Calculated properties

- KBe2BO3F2 (space group R32), +1.6% uniaxial strain along [11-20], other dimensions held: mBJ electron effective mass 0.69 m₀
- HfZr3O8 (hafnium zirconium oxide) (space group No. 121), +1.6% biaxial strain parallel to (110): DFT-PBEsol electron effective mass 0.96 m₀
- ScAl7N8 (space group Cm), +3% shear strain between [100] and [001]: DFT (LDA) electron effective mass 0.34 m₀
- Ca5ZnO6 (calcium zinc oxide) (space group No. 187), +3% biaxial strain parallel to (0001), zero out-of-plane strain: DFT-PBE electron effective mass 0.48 m₀
- HfTi3O8 (space group Pm), -1% biaxial strain in the (001) plane: SCAN electron effective mass 1.96 m₀
- 21R-SiC, [0001] axis strained uniaxially by +0.75%: PBE+D3(BJ) electron effective mass 0.52 m₀ [experiment: unstrained SiC (alpha, wurtzite, P63mc): electron mass = 0.6 m_e (300 K)]
- InGa2N3 (space group Cm): DFT-PBEsol electron effective mass 0.10 m₀
- ScTaCl8 (scandium tantalum chloride) (space group No. 3): DFT-PBE (remark: doubtful) electron effective mass 2.85 m₀
- Sc3InAlN5 (scandium indium aluminum nitride) (space group No. 160), [1-100] axis strained uniaxially by +2%: DFT (LDA) (remark: doubtful) electron effective mass 0.45 m₀
- Hf2ZrTiS8 (hafnium zirconium titanium sulfide) (space group No. 111): DFT-PBE (remark: doubtful) electron effective mass 0.58 m₀
- Be3CdS2Te2 (space group No. 160): PBEsol+D3(BJ) electron effective mass 0.28 m₀
- GeC7 (space group No. 215), +1% biaxial strain parallel to (001), zero out-of-plane strain: DFT-r2SCAN electron effective mass 0.41 m₀
- GeSi7C8 (space group No. 160), +0.8% biaxial strain parallel to (0001): DFT-PBE electron effective mass 0.45 m₀
- B5Sb3As2 (space group No. 44): LAK electron effective mass 0.31 m₀
- Si2CO6 (space group C222): DFT-PBE electron effective mass 0.54 m₀
- W2SeTe3 (space group No. 187): rev-vdW-DF2 electron effective mass 0.58 m₀
- HfZrTiSiO8 (space group No. 3), +1% biaxial strain parallel to (100): DFT-PBE (remark: doubtful) electron effective mass 1.12 m₀
- TaN (tantalum nitride) (space group No. 109), +2% biaxial strain parallel to (001), zero out-of-plane strain: DFT-PBEsol electron effective mass 0.50 m₀
- AlGaB2N4 (space group No. 38), [001] axis strained uniaxially by +1%: DFT-PBEsol electron effective mass 0.48 m₀
- TaNbSe5 (space group P1): DFT-r2SCAN (remark: doubtful: the gap is so narrow that the bands may be inverted) electron effective mass 0.59 m₀
- YGaAl2N4 (yttrium gallium aluminum nitride) (space group No. 111): WC electron effective mass 0.23 m₀
- Th2N2BrCl (space group No. 11), +3% biaxial strain parallel to (001): DFT-r2SCAN electron effective mass 0.80 m₀
- KScSTe (space group No. 25): SCAN (remark: doubtful) electron effective mass 2.11 m₀
- Ba2LaNbO6 (barium lanthanum niobium oxide) (space group No. 12), +0.75% biaxial strain parallel to (010): DFT-r2SCAN electron effective mass 0.82 m₀